{"compound": "Ba2MgAg6Zn", "space_group": "C2/m", "method": "r2SCAN meta-GGA", "reflectance (450 nm) [%]": 64, "reflectance (550 nm) [%]": 70, "reflectance (633 nm) [%]": 71, "reflectance (650 nm) [%]": 70}
{"compound": "KSi2P3", "space_group": "C2/c", "method": "r2SCAN meta-GGA", "energy above hull [meV/atom]": 0.0, "cohesive energy [eV/atom]": 3.83, "density [g/cm³]": 2.30}
{"compound": "La8Ir4Ag", "space_group": "C2/m", "method": "r2SCAN meta-GGA", "electrons per atom (filled shells, Ag 4d)": 9.8, "band centre from the Fermi level (filled shells, Ag 4d) [eV]": -5.24}
{"compound": "ScRuGa", "space_group": "P-62m", "method": "r2SCAN meta-GGA", "formation energy [eV/atom]": -0.60}
{"compound": "Tb3SbO7", "space_group": "Cmcm", "method": "r2SCAN meta-GGA", "remark": "4f levels left out", "energy above hull [meV/atom]": 0.0, "density [g/cm³]": 8.03, "formation energy with spin-orbit coupling [eV/atom]": -3.243}
{"compound": "Y2Sc2O", "space_group": "P4/mmm", "method": "r2SCAN meta-GGA", "plasma frequency [eV]": 3.34, "rms Fermi velocity [×10⁵ m/s]": 3.01, "resistivity times mean free path [×10⁻¹⁶ Ω m²]": 13.7, "lowest plasma frequency [eV]": 3.17, "highest plasma frequency [eV]": 3.66, "resistivity times mean free path along best axis [×10⁻¹⁶ Ω m²]": 11.6}
{"compound": "HgNpCl5", "space_group": "P-1", "method": "r²SCAN+rVV10", "hole mass within layers [m_e]": 35, "hole density of states mass [m_e]": 8.8, "effective density of valence states at 300 K [per cm³]": 6.6e+20, "distance to the next valence band of its spin [eV]": 0.08, "distance to the valence top of the other spin [eV]": 0.46}
{"compound": "C4H17MnN3O10S", "space_group": "P-1", "method": "r²SCAN+U+rVV10", "mean electron effective mass [m_e]": 30.00}